{"compound": "F on N's site near the interface of Si3N4 on the polar faces of GaN", "system": "3.2 Å into the GaN from interface 1, the Ga face, (0001), of GaN against Si3N4", "method": "TASK", "remark": "one site in one model; shallow levels aren't counted", "energetically favoured charge state with EF at the top of the GaN valence band [e]": 2, "equilibrium charge state with EF at the conduction band edge of GaN [e]": 0.00}
{"compound": "C on N's site with added H near the interface of Al2O3 on GaN(0001)", "system": "1.5 Å inside GaN from interface 1, Al₂O₃/GaN on the (0001) Ga face", "method": "HISS", "remark": "one site in one model; shallow levels aren't counted; includes a wider rearrangement of the stack; its depth differs with its charge", "energetically favoured charge state with EF at the top of the GaN valence band [e]": 4, "equilibrium charge state with EF at the conduction band edge of GaN [e]": 0.00}
{"compound": "O_i near the SiO₂/GaN interface, both polar faces of GaN", "system": "0.8 Å into the amorphous SiO2 from interface 1, the Ga face, (0001), of GaN against SiO2, bonded to 2 Ga + 1 Si at charge +1, bonded to 1 Ga + 1 Si at charge -2", "method": "TASK", "remark": "one site in one model; shallow levels aren't counted; the defect moves or rebonds away from this site", "energetically favoured charge state with EF at the top of the GaN valence band [e]": 0.00, "equilibrium charge state with EF at the conduction band edge of GaN [e]": -2}